First-principles data

HSE06 (partly with r2SCAN force constants) + T-matrix and Boltzmann transport gives Ge on Si's site in 3C-SiC (space group F-43m) (neutral) (remark: the same calculation in r2SCAN missed its lab check; may not be converged in the phonon mesh) a n$_{defect}$ for a 10% reduction in κ$_{L}$ at 300 K of 4.8e+18 cm⁻³ and a n$_{defect}$ for a 50% reduction in κ$_{L}$ at 300 K of 1e+20 cm⁻³.
r2SCAN + T-matrix and Boltzmann transport gives Ag on Al's site in wurtzite AlN (space group P63mc) (charge -2, no free-carrier scattering, averaged over directions) (remark: this method missed its lab check on dopants that give free carriers; the defect's scattering is probably a little low) a n$_{defect}$ for a 10% reduction in κ$_{L}$ at 300 K of 2.4e+18 cm⁻³ and a n$_{defect}$ for a 50% reduction in κ$_{L}$ at 300 K of 4.3e+19 cm⁻³.
r2SCAN + T-matrix and Boltzmann transport predicts that Al on In's site in zinc-blende InAs (space group F-43m) (neutral) (remark: this method missed its lab check; the host's gap nearly or wholly closes in this functional) has a n$_{defect}$ for a 10% reduction in κ$_{L}$ at 300 K of 2.9e+19 cm⁻³ and a n$_{defect}$ for a 50% reduction in κ$_{L}$ at 300 K of 4.4e+20 cm⁻³.
HSE06 (partly with r2SCAN force constants) + T-matrix and Boltzmann transport gives Sn$_{In}$ in ZnInGaO$_{4}$ (space group R3m, no. 160) (ordered model, charge +1, no free-carrier scattering, averaged over directions) (remark: the same calculation in r2SCAN missed its lab check on dopants that give free carriers; the defect's scattering is probably a little low; the real, disordered material conducts heat much less well) a n$_{defect}$ for a 10% reduction in κ$_{L}$ at 300 K of 4.8e+20 cm⁻³.